Calculated properties

- BeCd4Se5 (space group I-4): DFT (PBEsol) elastic constant C33 74.49 GPa, elastic constant C44 27.48 GPa, Poisson's ratio νH in the Hill approximation 0.343, speed of sound (longitudinal, polycrystalline) 3.860 km s⁻¹, speed of sound (shear waves, polycrystal) 1.885 km s⁻¹, θD from the mean sound velocity 214.4 K
- LaPd4In2 (space group #139): DFT (PBEsol) elastic constant C33 172.1 GPa, elastic constant C44 32.30 GPa, Poisson's ratio νH in the Hill approximation 0.371, speed of sound (longitudinal, polycrystalline) 4.123 km s⁻¹, speed of sound (shear waves, polycrystal) 1.867 km s⁻¹, θD from the mean sound velocity 236.0 K
- Cr2Rh3 (space group #139): DFT (PBEsol) elastic constant C33 454.9 GPa, elastic constant C44 182.2 GPa, Poisson's ratio νH in the Hill approximation 0.270, speed of sound (longitudinal, polycrystalline) 6.742 km s⁻¹, speed of sound (shear waves, polycrystal) 3.784 km s⁻¹, θD from the mean sound velocity 538.1 K
- GeBiTe3 (space group P-31m): r2SCAN+D3(BJ) elastic constant C33 24.93 GPa, elastic constant C44 9.22 GPa, Poisson's ratio νH in the Hill approximation 0.269
- ZrTi3Mn2 (space group #123): DFT (PBEsol) elastic constant C33 201.5 GPa, elastic constant C44 25.83 GPa, Poisson's ratio νH in the Hill approximation 0.366, speed of sound (longitudinal, polycrystalline) 5.622 km s⁻¹, speed of sound (shear waves, polycrystal) 2.586 km s⁻¹, θD from the mean sound velocity 352.4 K
- Be2GeSiP4 (space group I-4): DFT (r2SCAN) elastic constant C33 172.6 GPa, elastic constant C44 88.90 GPa, Poisson's ratio νH in the Hill approximation 0.193, speed of sound (longitudinal, polycrystalline) 8.103 km s⁻¹, speed of sound (shear waves, polycrystal) 4.997 km s⁻¹, θD from the mean sound velocity 637.5 K
- Ti8Ta (space group I4/mmm): DFT (PBEsol) elastic constant C33 136.5 GPa, elastic constant C44 63.80 GPa, Poisson's ratio νH in the Hill approximation 0.387, speed of sound (longitudinal, polycrystalline) 5.149 km s⁻¹, speed of sound (shear waves, polycrystal) 2.214 km s⁻¹, θD from the mean sound velocity 290.8 K
- Sc4Co2Au (space group #166): DFT (PBEsol) elastic constant C33 147.3 GPa, elastic constant C44 55.97 GPa, Poisson's ratio νH in the Hill approximation 0.335, speed of sound (longitudinal, polycrystalline) 4.798 km s⁻¹, speed of sound (shear waves, polycrystal) 2.389 km s⁻¹, θD from the mean sound velocity 307.5 K
- TiIr8 (space group #139): DFT (PBEsol) elastic constant C33 553.6 GPa, elastic constant C44 257.4 GPa, Poisson's ratio νH in the Hill approximation 0.255, speed of sound (longitudinal, polycrystalline) 5.548 km s⁻¹, speed of sound (shear waves, polycrystal) 3.180 km s⁻¹, θD from the mean sound velocity 435.3 K
- HfZr2NbN4 (space group #166): DFT (PBEsol) elastic constant C33 449.1 GPa, elastic constant C44 213.9 GPa, Poisson's ratio νH in the Hill approximation 0.258, speed of sound (longitudinal, polycrystalline) 7.382 km s⁻¹, speed of sound (shear waves, polycrystal) 4.217 km s⁻¹, θD from the mean sound velocity 620.8 K
- MgBePb2P4 (space group #82): DFT (r2SCAN) elastic constant C33 99.42 GPa, elastic constant C44 44.11 GPa, Poisson's ratio νH in the Hill approximation 0.270, speed of sound (longitudinal, polycrystalline) 4.597 km s⁻¹, speed of sound (shear waves, polycrystal) 2.582 km s⁻¹, θD from the mean sound velocity 298.5 K
- Zr4AuGa (space group #124): DFT (PBEsol) elastic constant C33 184.6 GPa, elastic constant C44 54.39 GPa, Poisson's ratio νH in the Hill approximation 0.361, speed of sound (longitudinal, polycrystalline) 4.502 km s⁻¹, speed of sound (shear waves, polycrystal) 2.100 km s⁻¹, θD from the mean sound velocity 258.8 K
- Mg4NbRh5 (space group #123): DFT (PBEsol) elastic constant C33 200.3 GPa, elastic constant C44 76.38 GPa, Poisson's ratio νH in the Hill approximation 0.299, speed of sound (longitudinal, polycrystalline) 5.288 km s⁻¹, speed of sound (shear waves, polycrystal) 2.831 km s⁻¹, θD from the mean sound velocity 382.2 K
- Ti2SbTe2 (space group R-3m): rVV10 elastic constant C33 57.18 GPa, elastic constant C44 17.85 GPa, Poisson's ratio νH in the Hill approximation 0.280
- Hf2W2C3Si (space group #194): DFT (PBEsol) elastic constant C33 394.9 GPa, elastic constant C44 180.5 GPa, Poisson's ratio νH in the Hill approximation 0.250
- CaTiIr2Ge (space group #119): DFT (PBEsol) elastic constant C33 245.0 GPa, elastic constant C44 32.09 GPa, Poisson's ratio νH in the Hill approximation 0.389, speed of sound (longitudinal, polycrystalline) 4.355 km s⁻¹, speed of sound (shear waves, polycrystal) 1.854 km s⁻¹, θD from the mean sound velocity 237.3 K